Q: What does r²SCAN give for monoclinic CoPdNi3 (space group Cm)?
A: The shortest interatomic distance is 2.430 Å.

Q: What does GGA-PBEsol give for a (11-20) slab of trigonal BaFeO6I (space group P312) (film thickness 5.2 Å) (remark: not the ground state)?
A: The maximum site-projected spin moment is 0.638 μB.

Q: What does r2SCAN+D3(BJ) give for a neutral Se-on-S antisite (site 1 of 3) in trigonal Hf2SnS3Se3 (space group P3m1) (63-atom supercell, referenced to the pure elements)?
A: The formation energy E_f is 0.5 eV.

Task: estimate the r²SCAN result for tetragonal BaZn3Al4 (space group P4/mmm).
Answer: lattice constant a 4.369 Å and lattice constant c 8.470 Å

Q: What does r²SCAN give for a (10-10) slab of trigonal Zr6CN2 (space group P-31m) (film thickness 14.7 Å)?
A: The computed band gap is 0.0 eV.

Q: What does vdW-DF3-opt2 give for Pb on the Mg site in tetragonal CaMgP (space group I4/mmm) (1 out of 10) (remark: doubtful: it includes the strain energy of another functional's geometry)?
A: The substitutional energy is 1.3 eV.

Q: What does rMS-RPBEl give for trigonal MgHf2Ni4Al (space group P-3m1) (remark: doubtful: it includes the strain energy of another functional's geometry)?
A: The formation energy per atom is -0.5 eV/atom.

Task: estimate the r²SCAN result for a (11-20) slab of trigonal MgBeSe2 (space group P3m1) (film thickness 9.7 Å).
Answer: ionisation energy 6.1 eV

Q: What does r2SCAN+rVV10 give for Hg on the Sc site in cubic SrSc2O4 (strontium scandate) (space group Fd-3m) (1 out of 8)?
A: The total magnetization of the cell is 1 μB and the maximum site-projected spin moment is 0.211 μB.

Task: estimate the vdW-DF3-opt1 result for a (100) slab of tetragonal SrPdAuAs2 (space group P4/nmm) (film thickness 6.7 Å) (remark: doubtful: it includes the strain energy of another functional's geometry).
Answer: specific surface energy 0.9 J/m2

Task: estimate the r²SCAN result for a neutral Al vacancy in Ti4AlSnC2 (space group P-6m2) (32-atom cell).
Answer: mean outward relaxation of the nearest neighbours around the defect 0.009 Å and largest displacement magnitude among host-lattice atoms 0.052 Å

Task: estimate the r²SCAN result for a slab model of the (10-10) surface of Sr2RhGa6 (~10 Å thick, indexed on the ordered crystal's axes).
Answer: computed band gap 0.0 eV